Calculated properties

## α-quartz SiO$_{2}$(0001) (9.7 geminal silanols nm⁻²), reaction O-H* + AlMe3 → O-AlMe2* + CH4 (first ligand exchange), 1.44 nm² slab cell
ωB97M-V//r²SCAN+rVV10 with a CCSD(T) cluster correction results
remark: r2SCAN+rVV10 missed its lab check on barriers
activation barrier (from the adsorbed state): 0.83 eV
transition-state energy (relative to the separated reactants): -0.16 eV
reverse barrier (from the adsorbed products): 2.02 eV
overall barrier (largest rise from any state to a later one, desorption included): 0.83 eV